## clean (111) facet of Cu, bis(ethylcyclopentadienyl)ruthenium adsorbed on a full inhibitor layer of butyltrihydroxysilane (bound by Si(nBu)(OH)3 → SiC4H11O3* + ½ H2; 5.4 per nm²), cell footprint 1.48 nm²
rev-vdW-DF2//r2SCAN+rVV10 results
remark: not checked against measurements; the reference layer relaxed to a lower form
molecular adsorption energy (negative if bound): -0.45 eV

## TiN(111) with θ(O) = 1 at the next N sites and θ(H) = 1/3 on top of the O, bis(tert-butylimido)bis(dimethylamido)molybdenum adsorbed, 1.62 nm² supercell, gas pressure 10 Pa
transition-state theory on optB88-vdW//r2SCAN+rVV10 results
remark: not checked against measurements
log10 θ$_{mol}$,eq (fractional, non-reactive) at 250 °C: -1.9

## W(110) surface covered by half a monolayer of oxygen on triply coordinated sites in a (2×1) pattern, reaction HfCl4 → HfCl3* + Cl* at a full inhibitor layer of aniline (bound by aniline → C6H6N* + ½ H2; 3.5 per nm²), cell footprint 1.70 nm²
rev-vdW-DF2//r2SCAN+rVV10 results
remark: not checked against measurements
ΔE$_{rxn}$ (separated reactants → adsorbed products): 0.84 eV

## amorphous Si3N4 with 4.3 NH2 and 4.3 NH per nm², reaction N-H* + Ir(acac)3 → N-Ir(acac)2* + Hacac (Ir(acac)3 = tris(acetylacetonato)iridium), 2.33 nm² cell
ωB97M-V//r2SCAN+rVV10 results
remark: not checked against measurements; its edge-sharing tetrahedra may be unusually reactive; one patch of a glass that a learned potential made; the slab has a lower form
ΔE$_{rxn}$ (separated reactants → adsorbed products): -0.36 eV
overall energy change of reaction from isolated reactants to isolated products: 1.13 eV
reaction energy for desorption of the gaseous product: 1.50 eV

## clean (0001) facet of Ru, reaction Ru(tmm)(CO)3 → Ru(tmm)(CO)2* + CO* (Ru(tmm)(CO)3 = tricarbonyl(trimethylenemethane)ruthenium) at a full inhibitor layer of (dimethylamino)dimethyl(octyl)silane (bound by SiMe2(nOct)(NMe2) → SiC12H28N* + ½ H2; 1.9 per nm²), cell footprint 1.57 nm²
r2SCAN+rVV10 results
shorter reacting Ru–C bond distance at the saddle point: 2.70 Å
larger reactive Ru-C separation at the transition state: 2.74 Å

## OH-terminated amorphous HfO$_2$ (6.7 OH nm⁻²), reaction O-H* + HfCp(NMe2)3 → O-Hf(C5H5)(NMe2)2* + HNMe2 (HfCp(NMe2)3 = (cyclopentadienyl)tris(dimethylamido)hafnium) at a full inhibitor layer of 1-hexyne (bound by BuCCH + OH* → C6H9* + H2O; 5.0 per nm²), cell footprint 1.19 nm²
HSE06-D3(BJ)//r2SCAN+rVV10 results
remark: not checked against measurements; from a constrained structure, not a true saddle; one patch of a glass that a learned potential made
transition-state level, with the zero of energy at the separated reactants: 7.28 eV
energy barrier with respect to the adsorbed state: 8.10 eV
E$_{TS}$(inhibited) − E$_{TS}$(uninhibited), each at its best site: 9.02 eV

## bare a-Al$_2$O$_3$, reaction Mo(PhEt)2 → Mo(PhEt)* + PhEt (Mo(PhEt)2 = bis(ethylbenzene)molybdenum), 1.11 nm² supercell, gas pressure 10 Pa
transition-state theory on rev-vdW-DF2//r2SCAN+rVV10 results
remark: this method missed its lab check on sticking probabilities; a lower path may exist; crowded by its periodic images; from a constrained structure, not a true saddle; includes a rearrangement of the surface; one patch of a glass that a learned potential made; with estimated vibrations
activation energy for reaction out of the adsorbed state from the Arrhenius equation at 250 °C: 1.36 eV
log10(k/s⁻¹) from the adsorbed state at 250 °C: -2.0

## amorphous Ta2O5 with 4.7 OH per nm², carrying the product of Ru(PhEt)(Et-chd) → RuC8H12* + C8H10* (and then C8H10 leaves to the gas), reaction Ru(Et-chd)* + H2 → Ru(H2)* + Et-chd (with the co-reactant's H-H bond parted), 1.27 nm² supercell, gas pressure 10 Pa
transition-state theory on r2SCAN+rVV10 results
remark: not checked against measurements; a barrierless path may exist; a higher saddle may lie on the way; a lower path may exist; includes a rearrangement of the surface; one patch of a glass that a learned potential made; the precursor's own reaction is doubtful; the slab has a lower form
activation energy for reaction out of the adsorbed state from the Arrhenius equation at 250 °C: 1.30 eV
log10 of the prefactor of the reaction from the adsorbed state in s⁻¹ at 250 °C: 13.3
log10(k/s⁻¹) from the adsorbed state at 250 °C: 0.8

## hydroxylated rutile SnO$_2$ (110) slab with 4.7 terminal OH/nm² and 4.7 bridging OH/nm², reaction O-H* + HfCl4 → O-HfCl3* + HCl at a full inhibitor layer of (dimethylamino)trimethylsilane (bound by SiMe3(NMe2) + H* → SiC3H9* + C2H7N; 2.3 per nm²), less one molecule per cell,, cell footprint 1.29 nm²
r2SCAN+rVV10 results
remark: not checked against measurements; an unconfirmed saddle; sensitive to the slab's thickness
transition-state level, with the zero of energy at the separated reactants: -1.06 eV
energy barrier with respect to the adsorbed state: 0.80 eV
E$_{TS}$(inhibited) − E$_{TS}$(uninhibited), each at its best site: -0.04 eV

## bare Pnma-NiSi(010) (b < a, c), reaction MoF6 → MoF5* + F*, cell footprint 1.13 nm²
rev-vdW-DF2//r2SCAN+rVV10 results
remark: not checked against measurements; the slab has a lower form
ΔE$_{rxn}$ (separated reactants → adsorbed products): -2.35 eV

## wurtzite CoO(0001) with 5.7 bridging OH per nm² (a model of native cobalt oxide), reaction MoO2Cl2 → MoO2Cl* + Cl* at a full inhibitor layer of acetylacetone (enol) (bound by Hacac + OH* → C5H7O2* + H2O; 2.8 per nm²), less one molecule per cell,, cell footprint 1.40 nm²
HSE06-D3(BJ)//r2SCAN+rVV10 results
remark: not checked against measurements; from a constrained structure, not a true saddle
transition-state level, with the zero of energy at the separated reactants: -2.85 eV
E$_{TS}$(inhibited) − E$_{TS}$(uninhibited), each at its best site: -0.28 eV

## GaN(0001) slab in which three of every four top gallium atoms carry OH and the fourth carries H$_2$O, reaction O-H* + MoO2Cl2 → O-MoOCl2(OH)*, cell footprint 1.05 nm²
optB88-vdW//r2SCAN+rVV10 results
remark: r2SCAN+rVV10 missed its lab check on barriers; includes a rearrangement of the surface; other bonds change too; the polar slab has an unscreened field; the slab has a lower form
energy barrier with respect to the adsorbed state: 0.67 eV

## bare TiSi$_2$ (C54) (001), reaction C4H10O3P* + H2O → BuPO3H2 + OH* at a full inhibitor layer of butylphosphonic acid (bound by BuPO3H2 → PC4H10O3* + H*; 3.8 per nm²), 1.57 nm² supercell, gas pressure 10 Pa
transition-state theory on r2SCAN+rVV10 results
remark: this method missed its lab check on layers' densities and losses; includes a rearrangement of the surface; the saddle may be that of another motion; the slab has a lower form
activation energy for reaction out of the adsorbed state from the Arrhenius equation at 250 °C: 0.94 eV
log10 of the prefactor of the reaction from the adsorbed state in s⁻¹ at 250 °C: 13.7
log10(k/s⁻¹) from the adsorbed state at 250 °C: 4.7

## Cu$_2$O(100) slab with 5.6 bridge-bonded OH per nm² (native Cu oxide model), reaction O-H* + HfCl4 → O-HfCl3* + HCl at a full inhibitor layer of 3-hexyne (bound by hexyne + H* → C6H11*; 2.8 per nm²), cell footprint 1.43 nm²
HSE06-D3(BJ)//r2SCAN+rVV10 results
remark: not checked against measurements; a higher saddle may lie on the way; an unconfirmed saddle
transition-state level, with the zero of energy at the separated reactants: -0.46 eV
energy barrier with respect to the adsorbed state: 0.93 eV
E$_{TS}$(inhibited) − E$_{TS}$(uninhibited), each at its best site: 0.46 eV

## hydroxylated hexagonal La2O3(0001), with 10.0 OH per nm², reaction Ru(tmm)(CO)3 → Ru(tmm)(CO)2* + CO (Ru(tmm)(CO)3 = tricarbonyl(trimethylenemethane)ruthenium) at a full inhibitor layer of butanethiol (bound by BuSH + OH* → C4H9S* + H2O; 5.8 per nm²), less one molecule per cell,, 1.20 nm² cell, gas at 10 Pa
transition-state theory on rev-vdW-DF2//r2SCAN+rVV10 results
remark: not checked against measurements; from a constrained structure, not a true saddle; the slab has a lower form; the surface has many forms, and lower ones may exist; with estimated vibrations
log10(k/s⁻¹) from the adsorbed state at 250 °C: -26.5

## bare Co(0001), reaction CoCp(CO)2 → Co(CO)2* + C5H5* (CoCp(CO)2 = dicarbonyl(cyclopentadienyl)cobalt) at a full inhibitor layer of butanethiol (bound by BuSH → C4H9S* + ½ H2; 6.1 per nm²), 1.47 nm² cell
r2SCAN+rVV10 results
remark: not checked against measurements; the inhibitors move aside, over an unknown barrier; the top may be a constrained point on the way into the layer
transition-state level, with the zero of energy at the separated reactants: 3.23 eV
E$_{TS}$(inhibited) − E$_{TS}$(uninhibited), each at its best site: 5.92 eV